First-principles data

compound  space group  system  functional  result
(001)-oriented chromium(II) fluoride surface  #14  11.8 Å film  PBEsol  theoretical band gap E$_{g}$ 0.00 eV
(111)-oriented NaTl-type LiZn surface  -  10.5 Å film  PBEsol  average nearest-neighbor distance ⟨d$_{NN}$⟩ 2.578 Å; film thickness (nucleus to nucleus) 9.756 Å; minimum nearest-neighbour distance 2.461 Å
Ga$_{4}$TeSe$_{3}$  #156  -  HSE06@PBE  theoretical max. energy gap near E$_{F}$ 0.849 eV; theoretical electronic gap between occupied and empty levels 0.849 eV
NaGaSe$_{2}$ (sodium gallium selenide)  #140  (101) slab, 9.9 Å film  PBE0@PBE  ionization energy 6.38 eV